Simulation summary

| Compound | Space group | System | Method | Remark | Result |
|---|---|---|---|---|---|
| TaAgAu | P4/nmm, no. 129 | (101) slab, outermost layer TaAg, subsurface 2 Au | r²SCAN | - | γ$_{surf}$ 1.71 J m⁻² |
| InCrF$_6$ | C2/m, no. 12 | - | r2SCAN+U+rVV10 | - | energy per unit area required to peel a layer from the bulk 20.6 meV/Å^2; energy cost per atom of exfoliating a layer 64 meV atom⁻¹; depth of the monolayer valence band maximum below the vacuum level 8.30 eV; electron affinity of an isolated layer 4.70 eV |
| ordered CdTe$_{0.25}$Se$_{0.75}$ | P$\bar{4}$3m, no. 215 | (100) slab, outermost layer a half layer of Cd, subsurface TeSe, from the bulk band edges | HSE06 | - | valence band maximum below the vacuum level 5.74 eV |
| NaLi$_3$SiO$_4$ | I4$_1$/a, no. 88 | point defect $\mathrm{Fe_{Li}}$, site 16f at 0.0 0.39 0.32, in the growth that favours it most | r2SCAN with HSE06 band edges | - | formation energy with the Fermi level at midgap 1.03 eV |
| antifluorite dipotassium telluride | - | point defect $\mathrm{V_{K}}$, in the growth that favours it most | r2SCAN+rVV10 with HSE06 band edges | further charges may be stable | formation energy with the Fermi level at midgap 0.86 eV |
| La$_6$Co$_{13}$Sn | I4/mcm, no. 140 | (001) slab, outermost layer a half layer of Sn, subsurface 2 La | r²SCAN | - | outward shift δz of outer Sn atoms with respect to mid-slab -0.29 Å |
| InCrTe$_4$ | C2/m, no. 12 | - | r2SCAN+rVV10 | - | electronic density of states N(E$_F$) with SO coupling 0.53 per eV per atom |
| α-rhombohedral elemental boron | - | (0001) slab, outermost layer B, subsurface B and B | r²SCAN | - | outward shift δz of outer B atoms with respect to mid-slab -0.37 Å |
| BaCuSeF | P4/nmm, no. 129 | point defect $\mathrm{Pm_{Cu}}$ | HSE06 | 4f levels left out | (+2/+1) CTL above the VBM 1.52 eV; (+2/+1) CTL below the CBM 1.03 eV; (+1/0) CTL above the VBM 1.94 eV; (+1/0) CTL below the CBM 0.61 eV; (0/−1) CTL above the VBM 2.14 eV; (0/−1) CTL below the CBM 0.40 eV |
| CaFe2O4 | Pnma | (001) surface, ending in O over O and Ca | r2SCAN+U | - | position of filled surface states above the valence band edge 0.83 eV; E$_{CBM}$ − E$_{SS}$ (lowest unoccupied surface state) 0.29 eV; isotropic part of the surface stress tensor (positive for tension) 1.0 N/m |
| cobalt sulfoantimonide | Pbca, no. 61 | self-localized electron | r²SCAN | no self-trapped carrier was found | energy gain of the trapped state over the delocalized state 0.00 eV |
| C14 TiMn$_2$ | - | (10$\bar{1}$1) slab, outermost layer Ti, subsurface 2 Mn and, on the other side, outermost layer TiMn, subsurface Mn | r²SCAN | - | surface energy averaged over both terminations 2.29 J m⁻²; half the trace of the mean surface stress tensor (tensile positive) -0.1 N/m |
| CaLaSn | I4/mmm | (001) surface, ending in La over Sn | r²SCAN | - | outward shift δz of outer La atoms with respect to mid-slab -0.10 Å |
| delafossite AgRhO$_2$ | R$\bar{3}$m, no. 166 | (01$\bar{1}$2) slab, outermost layer O, subsurface AgRh, from the bulk band edges | HSE06 | - | valence band maximum below the vacuum level 5.72 eV |
| polar orthorhombic hafnium dioxide | Pca2$_1$, no. 29 | point defect $\mathrm{F_{O}}$, site 4a at 0.13 0.43 0.36, in the growth that favours it most | r2SCAN with HSE06 band edges | - | formation energy E$_f$ of the defect with charge +1 for a Fermi level at the top of the valence band -4.39 eV; formation energy E$_f$ of the defect with charge -1 for a Fermi level at the top of the valence band 6.45 eV |
| ZrTe$_{0.125}$O$_{1.875}$ | P2$_1$/c, no. 14 | statistically disordered mixed crystal | HSE06 | The cell didn't keep the structure that is given, since its atoms moved up to 1.7 Å from their sites, so its values are those of a distorted form | calculated E$_g$ (with SOC) 3.40 eV |
| zirconium(IV) fluoride | P2$_1$/c, no. 14 | (110) slab, outermost layer a half layer of F, subsurface F, a half layer of F and F, from the bulk band edges | r²SCAN | - | valence band maximum below the vacuum level 11.22 eV |
| ZnSbAsO$_6$ | P$\bar{3}$1c, no. 163 | (0001) slab, outermost layer a half layer of Zn, subsurface 3 O | r²SCAN | - | outward shift δz of outer Zn atoms with respect to mid-slab -0.91 Å |
| β-Si3N4 | P63/m | Al on Si's site next to B on Si's site | HSE06 | - | (0/−1) CTL above the VBM 1.04 eV; (0/−1) CTL below the CBM 4.73 eV; (−1/−2) CTL above the VBM 1.75 eV; (−1/−2) CTL below the CBM 4.02 eV |
| Cu$_2$HgIn$_2$S$_5$ | Cm, no. 8 | point defect $\mathrm{V_{S}}$ (q = 0), site 2a at 0.9 0 0.12, S-rich | r²SCAN | - | defect formation enthalpy ΔH$_f$ 1.37 eV |
| Ti$_3$TaN | Pm$\bar{3}$m, no. 221 | (111) slab, outermost layer a half layer of N, subsurface Ti$_3$Ta | r²SCAN | - | γ$_{surf}$ 2.74 J m⁻² |
| AgCd$_2$AlO$_4$ | I$\bar{4}$2m, no. 121 | (101) slab, outermost layer a half layer of Ag, subsurface O, from the bulk band edges | HSE06 | - | CBM depth below vacuum 5.23 eV |
| B2 YAu | - | (111) slab, outermost layer a half layer of Au, subsurface Y | r²SCAN | - | outward shift δz of outer Au atoms with respect to mid-slab -0.40 Å |
| ordered RbSbSe$_{1.5}$S$_{0.5}$ | P1, no. 1 | point defect $\mathrm{V_{Se}}$, site 1a at 0.93 0.46 0.93, in the growth that favours it most | r2SCAN+rVV10 with HSE06 band edges | further charges may be stable | formation energy E$_f$ of the defect with charge +2 for a Fermi level at the top of the valence band -0.42 eV; formation energy E$_f$ of the defect with charge +1 for a Fermi level at the top of the valence band 0.17 eV; formation energy E$_f$ of the defect with charge 0 for a Fermi level at the top of the valence band 0.94 eV |